Calculated properties

Formula  Symmetry  System  Method  Result
NbTi2SiC4  P3m1  B substituting for C (next to 3 Si and 1 Ti), 1 in 16  r²SCAN  lattice parameter a 3.305 Å; cell length c 10.83 Å; average distance from the impurity site to the 4 nearest atoms 2.046 Å; relative change in volume per atom 1.282 %
Ga2 P1 Ti6  P-62m, hexagonal  Al_Ga defect, sublattice concentration 1/6  r²SCAN  lattice parameter a 6.968 Å; cell length c 3.411 Å; average distance from the impurity site to the 9 nearest atoms 2.727 Å; relative change in volume per atom 0.364 %
SrHg3  P63/mmc  Ba substituting for Sr, 16.7% Ba  r²SCAN  lattice parameter a 7.040 Å; cell length c 5.201 Å; average distance from the impurity site to the 12 nearest atoms 3.530 Å; relative change in volume per atom 1.809 %
BaGaBO3F2  P63/m  Zn substituting for Ga, 1 in 6  r²SCAN  lattice parameter a 4.904 Å; cell length c 9.566 Å; average distance from the impurity site to the 5 nearest atoms 1.963 Å; relative change in volume per atom 0.297 %
Fe1 Ir7  I4/mmm, tetragonal  Cu_Fe defect, sublattice concentration 1/4  GGA-PBEsol  lattice parameter a 5.383 Å; cell length c 7.613 Å; average distance from the impurity site to the 12 nearest atoms 2.710 Å; relative change in volume per atom 0.166 %
Y2Cu7Al  P-4m2  Fe substituting for Cu (site 2 of 5), 1 in 28  r²SCAN  lattice parameter a 3.808 Å; cell length c 10.99 Å; average distance from the impurity site to the 8 nearest atoms 2.554 Å; relative change in volume per atom 0.114 %
V2MoMn  Fm-3m  Fe substituting for Mn, 1 in 8  r²SCAN  lattice parameter a 5.918 Å; average distance from the impurity site to the 8 nearest atoms 2.567 Å; relative change in volume per atom -0.130 %
TiTaNbMo6  Fmm2  -  r²SCAN  lattice parameter a 4.577 Å; lattice parameter b 13.33 Å; cell length c 9.515 Å; calculated density 10.27 g/cm3; ⟨d_NN⟩ 2.696 Å; min. internuclear distance 2.665 Å